DFT results

When chalcopyrite AlCuTe<sub>2</sub> (temperature: 600, bands: hse06, carriers: holes, doping: 19) is calculated with phonons at Γ and the response to a field (r2SCAN+rVV10), the AMSET input static dielectric constant ε<sub>0</sub> is 10.1 and the effective polar-mode energy E<sub>po</sub> is 36 meV.